{"compound": "ordered Zn0.75Cd0.25F2", "space_group": "Pm-3m, cubic", "method": "revPBE+D3(BJ)", "cell volume per atom [Å^3/atom]": 12}
{"compound": "AgCuCl2", "space_group": "R3m, rhombohedral", "system": "at 1.5 GPa", "method": "PBE", "cell volume per atom [Å^3/atom]": 22}